Co monomer on Ru(10-10) by r²SCAN+rVV10 (remark: this method missed its lab check on barriers; the slab's magnetism may be an artefact) → adatom migration barrier for hopping in the second most favorable direction 1.056 eV